Computed values

1. As3Nb4P [C2]: DFT-PBE volume 17.3 Å³ per atom
2. Al2InN3 [Cm]: PET-OMat-S (machine-learned potential) volume 12.3 Å³ per atom